DFT results

Hf0.5Zr0.5O2:Si (6.25 cat%) in the monoclinic P21/c phase (relaxed lattice parameters and positions (zero stress), one Hf15Zr15Si2O64 SQS, no configurational averaging) was studied in HSE06 (remark: not checked against measurements), where its shortest axis of the pseudocubic unit cell equals 5.118 Å, its intermediate pseudo-cubic cell parameter equals 5.139 Å and its largest pseudocubic lattice parameter equals 5.351 Å.
Within ωB97M-V//r2SCAN+rVV10, the reaction MoO2Cl* + H2 → MoHO2* + HCl on (0001) face of AlN with NH2 on three quarters of the surface aluminum atoms and NH3 on the remainder, after MoO2Cl2 converts one N-H* site to N-MoO2Cl* with loss of HCl (1.00 nm² supercell) (remark: not checked against measurements; the polar slab has an unscreened field; the precursor's own reaction is doubtful; the reference surface relaxed to a lower form) is found to have an activation energy from the adsorbed state of 1.79 eV, a transition-state level, with the zero of energy at the separated reactants of 1.68 eV, a reaction energy to the fully separated products, referenced to the separated reactants of 1.60 eV and a reaction energy from the separated reactants to the separated products, with the surface annealed of 1.36 eV.
Within PBEsol ΔSCF on HSE06 geometries, an Al atom (bonded to 3 O at 1.74 to 1.85 Å and 1 Al at 2.65 Å; 1.6 Å from the defect's centre; 4.6 Å into the amorphous Al2O3 from the interface at the Ga face (0001) of GaN) at an O vacancy (charge 0; 4.8 Å into the amorphous Al2O3 from the interface at the Ga face (0001) of GaN) in a stack of Al2O3 on (0001) GaN (remark: atoms' shifts narrowly missed their lab check; one small model of the interface; the glass has partly ordered; the frozen core made Al's shifts 12% off in test molecules) is found to have an Al 2p CLS vs. mean BE inside defect-free a-Al2O3 of -0.88 eV, an initial-state term of the Al 2p XPS chemical shift, measured from the mean peak position within the amorphous Al2O3 layer of the model without the defect of -0.42 eV and a core-hole screening part of the aluminum 2p XPS peak shift from the mean position inside the defect-free amorphous Al2O3 layer of -0.46 eV.
One N2 molecule in amorphous Si36O75H6 cell representing SiO2 with one OH per six silicon atoms (static, min.-energy site, 1 cell, d(center–nearest atom) = 3.17 Å in pristine glass, min. contact d(N···O) = 3.05 Å) was studied in r2SCAN+rVV10 (remark: the glass is a bond-switching model), where its sum of the net Bader charges of the molecule's atoms equals 0.00 e, its bond length r of the molecule equals 1.112 Å, its maximum displacement d_max of any glass atom equals 0.07 Å and its glass strain energy equals 0.00 eV.
Within transition-state theory on r2SCAN+rVV10 (no better than guessing on published processes), the initial uptake of MoOF4 after the inhibitor (dimethylamino)trimethylsilane (100 Pa; a layer with a one-molecule gap in each cell wherever it stays) on clean Mo(110) vs. a-Si3N4, σ(NH2) = 4.3 nm⁻², σ(NH) = 4.3 nm⁻² (precursor gas at 10 Pa) (remark: this method missed its lab check on sticking probabilities; first steps on ideal surfaces, not a film's selectivity; one patch of a glass that a learned potential made; the slab has a lower form; this approach missed its lab check on selectivity; uptake on Mo(110) may be too high) is found to have a log10 uptake rate on Mo(110) minus log10 uptake rate on Si3N4 at 250 °C of 0.0, a log10 uptake rate on Mo(110) minus log10 uptake rate on Si3N4 at 400 °C of 0.0 and a log10 uptake rate on Mo(110) minus log10 uptake rate on Si3N4 at 550 °C of 0.1.
The reaction [C5H13O2Si]* + Ru(tmm)(CO)3 → [C5H13O2Si]Ru(tmm)(CO)2* + CO (Ru(tmm)(CO)3 = tricarbonyl(trimethylenemethane)ruthenium) at a full inhibitor layer of trimethoxy(propyl)silane (bound by Si(nPr)(OMe)3 + H* → SiC5H13O2* + CH4O; 2.3 per nm²) on hydroxylated monoclinic ZrO2 (-111) surface with a bridging OH density of 4.5 nm⁻² (1.33 nm² supercell) was studied in optB88-vdW//r2SCAN+rVV10 (remark: not checked against measurements; from a constrained structure, not a true saddle), where its transition-state level, with the zero of energy at the separated reactants equals 3.99 eV and its activation energy from the adsorbed state equals 4.57 eV.
Within r²SCAN, an O atom (bonded to 3 In at 2.06 to 2.11 Å) in amorphous In-Ga-Zn oxide (In:Ga:Zn = 3:2:1) (defect-free, quenched sample 2) (remark: such values missed their lab check; a learned potential made the glass) is found to have a ¹⁷O quadrupole coupling C_Q (eQV_zz/h) of 5.02 MHz and a η (EFG) of 0.46.
Na interstitial at the (0001) I2 stacking fault in indium nitride in P63mc, #186 (q = +1) was studied in r²SCAN (remark: not checked against measurements), where its minimum segregation energy over sites in the planar fault, for the side of the polar fault on which the defect has the lower energy, negative if bound to the fault equals 0.284 eV and its dopant segregation energy at the most favorable site near the fault, taken from the side of the polar fault with the lower dopant energy, negative values meaning segregation is favored equals -0.003 eV.
A free-standing (0001) nanofilm (thickness 0.8 nm) of molybdenum phosphide in P-6m2, #187 (5 atomic planes, both outermost planes Mo, [11-20] transport at 300 K) was studied in PBEsol + non-self-consistent spin-orbit coupling on rescaled r2SCAN geometries (remark: not checked against measurements; functionals differ widely on its moments), where its ballistic conductance per unit width for a Fermi level shift of -0.2 eV equals 9.48 G₀/nm, its ballistic conductance per unit width for a Fermi level shift of -0.1 eV equals 9.66 G₀/nm, its ballistic conductance per unit width for a Fermi level shift of +0.1 eV equals 8.80 G₀/nm and its ballistic conductance per unit width for a Fermi level shift of +0.2 eV equals 5.93 G₀/nm.
A Zn atom (bonded to 4 O; 2.87 Å from the defect) at an O vacancy holding one H (charge +1; as H on metal; the missing O was bonded to 2 Ga and 1 Zn; nearest metals Ga at 1.7 Å, Zn at 2.9 Å, Ga at 3.0 Å, Zn at 3.4 Å and Zn at 3.4 Å) in amorphous Ga-Zn-O with Ga:Zn = 1:2 was studied in r²SCAN (remark: not checked against measurements; a learned potential made the glass; without the cell's charged background, about 0.2 eV higher per unit of positive charge; with the core hole its sign may differ), where its initial-state ΔBE(Zn 1s) vs. the Zn mean in the defect-free film equals -0.16 eV and its initial-state ΔBE(Zn 1s) vs. the same atom without the defect equals -0.26 eV.
Within PBEsol, the band of the bend of OH bonded to Ge (mixed with the rock of CH3 bonded to N; one mode per cell) at the reacting site after the step O-H* + Hf(NMe2)4 → O-Hf(NMe2)3* + HNMe2 on germanium (100)-(2×1) surface with one OH group and one hydrogen atom per dimer and the groups lined up on one side of the row (cell area 1.3 nm²) (remark: not checked against measurements; the product may have lower forms) is found to have a per-cell infrared absorption intensity for light polarized normal to the surface of 35 km/mol.
Within r2SCAN with semicore states, an O atom (bonded to 1 In, 1 Ga and 2 Zn at 1.85 to 2.15 Å) in amorphous indium gallium zinc oxide with an atomic ratio of In:Ga:Zn = 1:3:2 (melt-quench model no. 2, without defects) (remark: such values missed their lab check; a learned potential made the glass) is found to have a ¹⁷O quadrupole coupling C_Q (eQV_zz/h) of 1.83 MHz.
The reaction Si-O + H2O → Si-OH + H-O of one molecule with one Si-O bond in amorphous MgSiO3 (at one 1.62 Å bond picked as typical, with the attacked Si bonded to 4 O, and the leaving O to 2 Si at an angle of 122° to the bond) was studied in r2SCAN+rVV10 (remark: a learned potential made the glass; other bonds change too; the attacked bond doesn't fully break), where its ΔZPE of reaction (vs. free molecule + bare glass) equals 0.12 eV.
Within B2GP-PLYP-D3(BJ)//ωB97X-D3(BJ), the gas-phase dissociative electron attachment e⁻ + As(vinyl) → As⁻ + C2H3 (remark: not checked against measurements) is found to have a reaction threshold energy from thermochemistry at 0 K of 2.12 eV.
Within PBEsol, the magnesium–vacancy pair moving on the aluminum sublattice in alpha-aluminum (path: the lowest for long-range travel) (remark: a rival form or path lies close; this method missed its lab check) is found to have a migration volume ΔVm = ∂Em/∂P of 3.2 Å³, a minimum ∂Em/∂ε_biax over orientations, (111) plane, tensile strain positive of -19 meV/%, a strain derivative of the migration barrier for biaxial strain in the (111) plane (tensile positive), maximum over orientations of -17 meV/%, a minimum strain derivative of the migration barrier over orientations, uniaxial stress along [100] (tensile strain positive) of -49 meV/% and a maximum strain derivative of the migration barrier over orientations, uniaxial stress along [100] (tensile strain positive) of 20 meV/%.
Within PBEsol + Landauer transport, the rock-salt TaC(001) / bcc Mo(110) junction (stack given from the bottom upwards, 5:7 matched surface cells, coherency strain up to 0.6%, azimuthal misorientation 9° between successive crystals' close-packed rows) (remark: the same calculation in r2SCAN missed its lab check on sharp joins of pure metals; an idealized interface) is found to have a specific resistance of 1.48 fΩ m², an average interface reflection coefficient for electrons coming from the TaC below of 55.6 %, a mean reflection coefficient for electrons arriving from the top Mo layer of 65.8 % and a Landauer conductance per unit cross-sectional area of 0.4091 ×10¹⁵ S/m².
Interstitial C in Al5W in P6322 was studied in RPBE + defect scattering theory (remark: not checked against measurements; only the initial slope, as a whole at.% may add far less), where its isotropic average of the dilute-limit defect resistivity per at.% equals 63.4 μΩ cm per at.%.
Within ωB97M(2)//PBE0-D3(BJ), the gas-phase reaction Te(OMe)2 + H2O → Te(OH)(OMe) + MeOH (remark: not checked against measurements) is found to have a reaction enthalpy at 298 K of 10.3 kJ mol⁻¹.
Within HSE06 on r2SCAN+rVV10 geometries, Sr-substituted polar orthorhombic ZrO2 with Sr on 3.12% of cation sites and 1.56% of the O sites vacant to compensate it ((001) film, +2% biaxial strain, Zr31SrO63 SQS cell, homogeneous polarization switching with polar and spacer layers interchanged) is found to have a calculated bandgap (at the transition state) of 5.07 eV.
Within ωB97X-D3(BJ), the reactant complex for gas-phase abstraction from ZrF4 by atomic hydrogen to give ZrF3 and HF (calculated as a doublet) is found to have a relative entropy at 298 K and 1 bar (vs. separated reactants) of -36.7 J/(mol K), a Hirshfeld charge of the first reactant fragment of 0.00 e and a spin density summed over the first reactant's atoms of 0.01.
an isolated system of one neutral iodine atom and one neutral hafnium atom (lowest-energy state found, separate α and β spatial orbitals) was studied in scalar-relativistic r2SCAN, where its ⟨S²⟩(R = 0.9 Å) equals 0.75, its ⟨S²⟩(R = 1 Å) equals 0.75, its ⟨S²⟩(R = 1.1 Å) equals 0.75, its ⟨S²⟩(R = 1.2 Å) equals 0.78, its ⟨S²⟩(R = 1.3 Å) equals 0.80 and its ⟨S²⟩(R = 1.4 Å) equals 3.77.
An O atom (bonded to 1 In, 2 Ga and 1 Zn; to 1 In, 1 Ga and 1 Zn without the defect; 2.36 Å from the defect) at an O vacancy holding two H (charge +2; as one H on metal and a hydroxyl; the missing O was bonded to 2 In, 1 Ga and 1 Zn; nearest metals Ga at 1.7 Å, Zn at 2.2 Å, In at 2.3 Å, In at 2.3 Å and In at 3.7 Å) in InGaZnO4 (amorphous, quench rate = 270 K/ps) was studied in r²SCAN (remark: not checked against measurements; a learned potential made the glass; without the cell's charged background, about 0.2 eV higher per unit of positive charge; with the core hole its sign may differ), where its initial-state ΔBE(O 1s) vs. the O mean in the defect-free film equals 0.95 eV and its initial-state ΔBE(O 1s) vs. the same atom without the defect equals 1.04 eV.
the dissociation of gaseous CoOCl⁺ into CoO and Cl⁺ was studied in ωB97M-V//ωB97X-D3(BJ) (remark: not checked against measurements; the double hybrid and the other functionals disagree; a ground state's spin is unsure), where its dissociation energy (T = 0 K) equals 5.79 eV.
Within HSE06-D3(BJ)//r2SCAN+rVV10, the reaction N-HfCl3* + NH3 + NH3 → N-HfCl2(NH2)* + NH3·HCl (co-reactant's ligand exchange; following N-H* + HfCl4 → N-HfCl3* + HCl; the grafted Hf is bonded to one N and three NH2 of the surface) on β-phase Si3N4(0001) with surface group densities of 6.0 nm⁻² (NH2) and 6.0 nm⁻² (NH) (1.50 nm² surface cell) (remark: not checked against measurements) is found to have an E_ads of both co-adsorbed molecules before reaction (negative if bound) of -0.96 eV and a reaction energy from separated reactants to adsorbed products, before desorption of -0.42 eV.